Calculated properties

GGA-PBEsol gives hexagonal Ca$_2$Au$_3$Zn$_6$(10$\bar{1}$0) (P$\bar{6}$2m) (6.6-Å-thick slab) a work function of 3.72 eV. HSE predicts that the (010) surface of RaMg2S3 (Immm) (10.4 Å film) has an IP of 5.49 eV. GGA-PBEsol gives VPt5Ni6 (Immm) a density of electronic states g(E) within roughly 0.4 eV on either side of the Fermi level of 1.390 states/eV per atom, a VRH shear modulus G of 98.02 GPa, a Hill-averaged Young's modulus of 261.0 GPa, a Poisson's ratio (Voigt–Reuss–Hill average) of 0.331, a longitudinal wave speed c$_L$ in a polycrystal of 5.054 km s⁻¹ and a polycrystalline shear wave velocity of 2.538 km s⁻¹. rev-vdW-DF2 predicts that the (0001) surface of V3C2 (R-3c) (9.1 Å film) (remark: doubtful: it includes the strain energy of another functional's geometry) has a γ$_{surf}$ of 3.69 J/m^2.